Compound, Symmetry, Theory, Remark, Result
Al8Cr4Sm, "I4/mmm, No. 139", DFT (r2SCAN), "metallic, and in good metals electrons carry most of the heat", bulk over shear modulus 1.13; longitudinal sound speed 6.87 km/s; transverse sound speed 4.37 km/s; mean sound speed 4.81 km/s; Debye temperature 563 K; minimum lattice thermal conductivity 1.3 W/(m K)
Mn2Pd9Al, P4/mmm, DFT (r2SCAN), -, net magnetic moment 0.00 μB per atom
NpSbBr6, "C2, No. 5", r2SCAN+rVV10 shifted to the HSE06 gap, -, refractive index at 589 nm (nearly perpendicular to the ab plane) 2.07; refractive index at 589 nm (at 30° from a) 2.14; refractive index at 589 nm (at 30° from b) 2.17
La2(SeO3)3, Pnma, DFT (r2SCAN), -, electron density of states mass 5.4 m_e; effective density of conduction states at 300 K 3.1e+20 per cm³; distance to the next conduction band 0.00 eV; hole mass 2.7 m_e; hole density of states mass 3.4 m_e; effective density of valence states at 300 K 1.6e+20 per cm³